First-principles data

Within DFT-r2SCAN, BaPdZnGe2 (I-4m2) is found to have a mean Bader basin volume (Ba) of 25.0 Å³, a mean Bader basin volume (Pd) of 21.5 Å³, a mean Bader basin volume (Zn) of 16.0 Å³ and a mean Bader basin volume (Ge) of 22.1 Å³. Within DFT-r2SCAN, Bi₂Pd₃Se₂ (I2₁3) is found to have a mean Bader basin volume (Pd) of 18.7 Å³, a mean Bader basin volume (Bi) of 25.1 Å³ and a mean Bader basin volume (Se) of 24.1 Å³. Within DFT-HSE06, O₁₀Os₂Pr₃ (C2/m) (remark: 4f moments left out) is found to have a sizes of the largest moments within atomic spheres (Os) of 0.69 μB. Ag₂Mg₄Zn (R3̄m) was studied in DFT-r2SCAN, where its formation energy equals -0.10 eV per atom. Li2InAlF6 (Imm2) was studied in DFT-HSE06, where its theoretical least direct gap equals 5.36 eV and its theoretical band gap with spin-orbit coupling equals 5.04 eV. C₁₅H₁₁ClO₂ (P2₁) was studied in r2SCAN+rVV10 shifted to the HSE06 gap, where its onset of direct absorption at 1 per μm equals 4.95 eV, its theoretical onset above band gap equals 0.04 eV, its onset of direct absorption at 10 per μm equals 5.13 eV, its direct absorption at 589 nm equals 0.00 per μm and its efficiency of an ideal solar cell 0.5 μm thick by direct absorption equals 0.0 %. AlHfTi₂ (Cmcm) was studied in DFT-r2SCAN, where its interband ε2 (0.5 eV) equals 90, its interband ε2 (0.75 eV) equals 57, its interband ε2 (1 eV) equals 41, its interband ε2 (1.25 eV) equals 34, its interband ε2 (1.5 eV) equals 25 and its interband ε2 (2 eV) equals 23. C₆H₂O₂N₂Cl₂ (P1̄) was studied in r2SCAN+rVV10, where its mean Bader basin volume (C) equals 9.2 Å³, its mean Bader basin volume (H) equals 6.2 Å³, its mean Bader basin volume (O) equals 14.4 Å³, its mean Bader basin volume (N) equals 11.5 Å³ and its mean Bader basin volume (Cl) equals 28.4 Å³. BiFeLaO₆Zn (Pc) was studied in r2SCAN+U, where its electrons per atom (filled shells, La 5d) equals 1.2, its band centre from the valence band top (filled shells, La 5d) equals -3.61 eV, its electrons per atom (filled shells, La 4f) equals 0.2, its band centre from the valence band top (filled shells, La 4f) equals -2.66 eV, its electrons per atom (filled shells, Bi 6s) equals 1.5 and its band centre from the valence band top (filled shells, Bi 6s) equals -8.82 eV. Mg₂Sb₂Sr (P3̄m1) was studied in r2SCAN+rVV10, where its quadrupole coupling size (Mg) equals 0.236 MHz, its highest NQR line (Mg) equals 0.071 MHz, its field gradient Vzz (Sb) equals 0.181 ×10²¹ V/m², its field gradient's asymmetry (Sb) equals 0.00, its quadrupole coupling size (Sb) equals 2.38 MHz and its highest NQR line (Sb) equals 0.713 MHz. Within DFT-r2SCAN, GaPd₂Sc₄ (R3̄m) is found to have a reflectance (450 nm) of 40 %, a reflectance (550 nm) of 43 %, a reflectance (633 nm) of 50 % and a reflectance (650 nm) of 51 %. Within r2SCAN+U shifted to the HSE06 gap, Cd₂F₉NiRb₃ (P3̄m1) is found to have an onset of direct absorption at 1 per μm of 6.21 eV, a theoretical onset above band gap of 0.97 eV, an onset of direct absorption at 10 per μm of 7.09 eV, a direct absorption at 589 nm of 0.00 per μm and an efficiency of an ideal solar cell 0.5 μm thick by direct absorption of 0.0 %.